Computed values

We ran DFT (PBEsol) on Zn2CuAl2Te6 in P1 and found that its ΔHf is -0.3 eV atom⁻¹.
We ran DFT (PBEsol) on V₁₀CuAu in C2/m (remark: doubtful: it relaxed to a cell whose proportions differ from the given one's by over 8%) and found that its longitudinal wave velocity of the polycrystalline aggregate is 6.035 km s⁻¹, its speed of sound (shear waves, polycrystal) is 3.003 km s⁻¹ and its elastic-constant Debye temperature TD is 425.4 K.
When Ta₄Ti₃VFe₄ in P2/m is calculated with DFT (PBEsol), the theoretical E_gap is 0.0 eV.
We ran HSE12s on KTlCl₄(001) surface in I4₁/a (d_slab = 11.3 Å) and found that its electron affinity χ is 4.7 eV.